NaTaOCl4 in C2/m, no. 12; rev-vdW-DF2; CBM effective mass 1.12 m_0
Cu2HgGeS3Te (010) in Cm, no. 8, d_slab = 4.0 Å; HSE; surface energy 0.34 J/m²
Co-Ni-Al compound Co5Ni2Al5 in C2, no. 5, neutral Co-on-Al antisite defect (Co_Al) (next to 8 Al, 2 Co and 2 Ni), 36-atom cell, chemical potentials of the pure elements; GGA-PBEsol; E_f -0.52 eV
RbAlPH (11-20) in P63mc, no. 186, d_slab = 9.9 Å; WC; ionisation energy 3.07 eV
Ta2PdC (tantalum palladium carbide) in R-3m, no. 166, neutral Pd-on-Ta antisite defect (Pd_Ta), 28-atom supercell; HSE; density of states within about 0.4 eV of the Fermi energy 0.403 states/eV per atom
CoPt, (001) film, about 7 Å thick; GGA-PBEsol; net magnetic moment μ 1.05 Bohr magnetons per atom
Zr3Te in P4/mmm, (110) surface, 7.8 Å film; SCAN+rVV10; workfunction 3.82 eV
Mg-Ti-Pd compound MgTiPd14 in P4/mmm, no. 123, neutral O interstitial (O_i), 32-atom supercell; SCAN+rVV10; density of states within about 0.4 eV of the Fermi energy 1.017 states/eV per atom
Ni-Au-Sn compound Ni2AuSn2 in P3m1, no. 156; GGA-PBEsol; calculated band gap 0.00 eV
ZrSHBr, neutral Zr-site vacancy (V_Zr) in a sheet, 48-atom supercell; HSE (remark: doubtful); ionisation energy 5.39 eV
BaSO4 (001) in Pnma, no. 62, d_slab = 3.6 Å; HSE; ionisation energy 7.53 eV
Ba2La4Sb3O2 in I4/mmm, no. 139; r²SCAN; atomic volume 30.7 Å3/atom
CeYRh2P2 in Pc; HISS; calculated band gap 0.00 eV
ZrNb2N3 in R32, neutral Nb-on-Zr antisite, 48-atom cell; HSE; density of states within about 0.4 eV of the Fermi energy 0.263 states/eV per atom
Zr2IrPtSi2 (zirconium iridium platinum silicide) in Pmn21, no. 31, (100) surface, d_slab = 5.8 Å; optB88-vdW; density of states within about 0.2 eV of the Fermi energy 0.844 states/eV per atom
SnGeSeTe (010) in R3m, no. 160, d_slab = 6.3 Å; DFT-LDA; CBM depth below vacuum 4.44 eV
SiO2 in P1, H substituting for O (site 3 of 8), 1 in 32; GGA-PBEsol; calculated widest band gap in the vicinity of the Fermi level 2.836 eV; calculated HOMO-LUMO gap 1.611 eV; vs lab value: undoped SiO2 (phase not stated): band gap 9.0 eV (300 K)
ordered AlP0.4As0.6 in C2, no. 5; GGA-PBEsol; ΔE_f -0.49 eV/atom
SrAg2Te2 (strontium silver telluride) in I4/mmm, no. 139, (100) surface, d_slab = 8.4 Å; DFT-LDA; surface energy 0.79 J/m²
Ti-Pd compound Ti3Pd7 in C2/m, no. 12; MEAM (force field); B_0 176 GPa
Ti-Nb-In compound Ti2NbIn in Fm-3m, no. 225, (110) surface, d_slab = 4.6 Å; r2SCAN+rVV10; workfunction 4.35 eV
Ni-Au-In compound Ni2AuIn in P4/mmm, no. 123, Ag substituting for Au (Ag_Au), 1 of 8 replaced; r²SCAN (remark: doubtful: the average over energy may be far from the value at the Fermi level itself, and can even change the other way); density of states within about 0.4 eV of the Fermi energy 0.543 states/eV per atom
Sc4As3S in Cmmm, neutral S-on-As antisite (site 1 of 2), 32-atom cell, from the pure elements; optB88-vdW (remark: doubtful: it includes the strain energy of another functional's geometry); E_f -1.38 eV
InAl2AsSb2 in Imm2; AM05; calculated widest band gap in the vicinity of the Fermi level 0.702 eV; calculated HOMO-LUMO gap 0.702 eV
K2TlSbCl6 in R3, no. 146; r²SCAN; a 7.716 Å; length of lattice vector c 19.60 Å
PdAu2Zn2 in R-3m; GGA-PBEsol; lowest zone-center optical phonon frequency (negative if imaginary) 96.83 cm-1
Sr-Zn-Ga compound Sr2Zn6Ga3, film, in (10-10) orientation,, thickness t ≈ 13 Å (ordered-cell indices); HSE; workfunction 3.28 eV
Ca-Mg-Au-Al compound CaMgAuAl in C2/m, no. 12; MACE-MPA-0 (machine-learned potential); VRH shear modulus G 27.90 GPa; Young's modulus (Voigt–Reuss–Hill average) 70.99 GPa; Poisson's ratio (Voigt–Reuss–Hill average) 0.272; aggregate compressional wave velocity V_P 4.063 km s⁻¹; transverse sound velocity v_t of the polycrystalline aggregate 2.273 km s⁻¹; elastic Debye temperature θ_D 268.1 K
BaIr in P63/mmc, (11-20) surface, 10.5 Å film; WC (remark: doubtful: it includes the strain energy of another functional's geometry); surface energy 0.89 J/m²
FrGaP in Immm, (100) surface, 3.9 Å film; GGA-PBEsol; surface energy 0.49 J/m²
Pb2SnS2Te (11-20) in P-3m1, no. 164, d_slab = 8.5 Å; HSE; ionisation energy 4.83 eV
Rb2PdAgF6 in I4/mmm, neutral Rb interstitial, 30-atom cell; DFT-LDA; density of states within about 0.4 eV of the Fermi energy 0.228 states/eV per atom